CaCu2O3 in Pmmn, Sb substituting for Ca, 1 in 8
functional: PBEsol
near-Fermi-level density of states (DOS, window half-width ≈ 0.4 eV): 0.304 states/eV per atom

MgBeCd2Te4 in Cm, (010) surface, 6.6 Å film
functional: MS1
theoretical smallest valence-to-conduction band gap at the same k-point: 2.111 eV

BBe2H3O5 in P1, No. 1, two-dimensional structure, number of layers: 2
functional: HSE12s
remark: doubtful
vacuum work function: 1.89 eV

Ti3RuPd4 in P4/mmm, neutral Ti-on-Ru antisite, 32-atom cell, from the pure elements
functional: SOGGA
remark: doubtful: it includes the strain energy of another functional's geometry
formation energy E_f: 1.14 eV

Mg2C3 in Pnnm, (100) surface, 7.9 Å film
functional: HSE06
valence band maximum below the vacuum level: 4.95 eV

Ti3In2Se6 in C2/m, V substituting for Ti (site 2 of 2), 1 in 9
functional: v2-sregTM
near-Fermi-level density of states (DOS, window half-width ≈ 0.4 eV): 0.519 states/eV per atom
spin polarization ratio near the Fermi energy: -0.35 %
M_tot per cell: 2.124 μ_B
largest atomic spin magnetic moment: 1.897 μ_B

Ca2S4Sn in Pbam, No. 55
functional: evGW0@r2SCAN
theoretical maximum bandgap in the neighbourhood of the Fermi energy: 2.020 eV
theoretical HOMO-LUMO gap: 2.020 eV
experimental value: Ca2S4Sn (orthorhombic): band gap = 2.32 eV

Ba2O2S2Si in P21/m, No. 11, (010) slab, thickness t = 12.1 Å
functional: r2SCAN+D4
E_surf: 0.60 J/m2

Cl3KMn in I4/mcm, No. 140, neutral vacancy on the Mn sublattice, 30-atom host supercell, chemical potentials taken from the elemental phases
functional: LDA
remark: doubtful: it includes the strain energy of another functional's geometry
formation energy E_f: 1.17 eV

Ni2Pt2AlSi7 in Fmm2
functional: OFR2
remark: doubtful: it includes the strain energy of another functional's geometry
ΔH_mix relative to NiPtAl4 (P4/mmm) and NiPtSi4 (P4/mmm): -54.09 meV atom⁻¹

PoSr in Fm-3m, No. 225, (001) slab, thickness t = 10.1 Å
functional: HSE06
theoretical smallest valence-to-conduction band gap at the same k-point: 2.480 eV

GaO4V in Cmcm, No. 63, Ti-for-vanadium substitution, 1-in-6 replacement
functional: r²SCAN
M_tot per cell: 1 μ_B
largest atomic spin magnetic moment: 0.280 μ_B

SSb2Y3 in P-3m1, No. 164, Ge-for-Sb substitution, 1-in-8 replacement
functional: r²SCAN
unit cell dimension a: 4.231 Å
unit-cell edge length c: 10.30 Å
average distance from the impurity site to the 6 nearest atoms: 2.909 Å
volume change per atom: -0.899 %

As6Ga3In4Sb in Cm, No. 8
functional: PBEsol
theoretical HOMO-LUMO gap: 0.000 eV

As3NbP3Ta5 in P3m1, No. 156
functional: HLE17
near-Fermi-level density of states (DOS, window half-width ≈ 0.4 eV): 0.328 states/eV per atom

β-BiKP2Se6, Ge-for-Bi substitution, 1-in-4 replacement
functional: r2SCAN+rVV10
theoretical maximum bandgap in the neighbourhood of the Fermi energy: 1.659 eV
theoretical HOMO-LUMO gap: 0.479 eV

stannite-type Cu2HgSiTe4, Pb-for-Si substitution, 1-in-4 replacement
functional: PET-MAD-S 1.6+D3(BJ) (machine-learned potential)
substitution energy E_sub: 0.29 eV

HfVO4 in C2/m, (100) surface, 12.1 Å film
functional: HSE06
⟨dNN⟩: 1.855 Å
slab thickness d between the centres of the outermost atoms: 10.32 Å
separation of the closest pair of atoms: 1.621 Å

C2PSnTa4, (11-20) slab, approximately 8 Å thick, indexed in the ordered unit cell, with Si on the outermost Sn sites
functional: PBEsol
⟨dNN⟩: 2.259 Å
thickness between the outermost atoms: 6.850 Å
nearest-neighbor distance between a substituted site and the rest of the film: 2.775 Å

Heusler Co2GeTi
functional: PBEsol+DMFT
remark: doubtful: differences from other cells or methods may come from unequal k-meshes, smearings or other settings
highest long-lived on-site d-electron moment in the paramagnetic (PM) phase: 0.475 μ_B
largest instantaneous d-shell magnetic moment: 1.427 μ_B
mass enhancement m*/m: 1.846

Hf2Pt2Se3Te5 in P1, No. 1, Fe-for-Pt substitution (site 2 of 2), 1-in-4 replacement
functional: r²SCAN
remark: doubtful: it includes the strain energy of another functional's geometry
substitution energy E_sub: 1.18 eV

CaTaAs2 in R-3m, Si substituting for As, 1 in 14
functional: PBEsol
near-Fermi-level density of states (DOS, window half-width ≈ 0.4 eV): 0.438 states/eV per atom

orthorhombic Cd2O4Sn, Sc-for-Sn substitution, 1-in-4 replacement
functional: r²SCAN
M_tot per cell: 1 μ_B
largest atomic spin magnetic moment: 0.138 μ_B

Ca3Cu3Ga6SiSn2 in C2, No. 5
functional: PET-OMAD-S (machine-learned potential)
maximum phonon frequency at Γ (simulation cell): 362.3 cm^-1

LaO6RuSb in P312, No. 149
functional: PBEsol
remark: without LO-TO splitting
highest phonon wavenumber at q = 0 (without LO–TO splitting): 664 cm^-1

NTiZr3 in R-3m, No. 166
functional: r²SCAN
unit cell dimension a: 6.358 Å
unit-cell edge length c: 7.789 Å

K2Na2O4Th in C2/m, No. 12, Rb-for-K substitution, 1-in-6 replacement
functional: r2SCAN+D4
substitution energy E_sub: 0.15 eV

Ge4MoNb in C2/m, No. 12, Cr-for-Mo substitution, 1-in-6 replacement
functional: HSE06
remark: doubtful: a missing or small moment may come from starting with too little spin, or none
substitution energy E_sub: 2.02 eV

CoFe5Mn2 in R3m, No. 160
functional: r²SCAN
remark: without LO-TO splitting
highest phonon wavenumber at q = 0 (without LO–TO splitting): 299 cm^-1

CoNi4Si10 in I4/m, No. 87, (101) slab, thickness t = 9.1 Å
functional: HSE06
near-Fermi-level density of states (DOS, window half-width ≈ 0.2 eV): 0.243 states/eV per atom

La5Ag4Al in P4/mmm, (101) surface, 11.0 Å film
functional: r2SCAN+SOC
remark: doubtful: it includes the strain energy of another functional's geometry
E_surf: 1.04 J/m2

CHf2Mo4N5 in C2, No. 5, neutral vacancy on the N sublattice (site 2 of 3), 36-atom host supercell, chemical potentials taken from the elemental phases
functional: HSE06
remark: doubtful: it includes the strain energy of another functional's geometry
formation energy E_f: 2.60 eV